Calculated properties

[EV93] In6ReO12 [R-3], neutral O vacancy (3-fold site), 38-atom cell: net spin moment of the cell = 3.978 μB, largest spin moment on one atom = 2.404 μB
[PBEsol] monoclinic NdH2O2Cl [No. 11], neutral O vacancy (site 1 of 2), 24-atom cell: net spin moment of the cell = 12 μB, largest spin moment on one atom = 2.837 μB
[PBEsol] tetragonal Fe2AlGe [No. 123], Zn dopant on a Fe site, 1 in 16 (remark: doubtful: two programs disagree under PBEsol): net spin moment of the cell = 0.000 μB
[PBEsol] tetragonal potassium tetrafluoroargentate(III) [No. 140], neutral Ag self-interstitial, 24-atom cell (remark: doubtful): net spin moment of the cell = 1 μB
[r2SCAN] monoclinic ordered Mg0.375Cd0.625Se [No. 6], As dopant on a Se site (site 6 of 6), 1 in 16: net spin moment of the cell = 0.998 μB, largest spin moment on one atom = 0.310 μB
[HSE06] cubic Fe6NiGaN2 [No. 225], neutral Ni vacancy, 40-atom cell: net spin moment of the cell = 62.92 μB, largest spin moment on one atom = 2.707 μB
[r2SCAN+rVV10] monoclinic silicon diselenide [No. 14], Re dopant on a Si site (site 2 of 2), 1 in 8: net spin moment of the cell = 1 μB, largest spin moment on one atom = 0.709 μB
[PBEsol] tetragonal KNaGdTaO5 [No. 129], N dopant on an O site (6-fold site), 1 in 20 (remark: doubtful): net spin moment of the cell = 28.76 μB, largest spin moment on one atom = 6.876 μB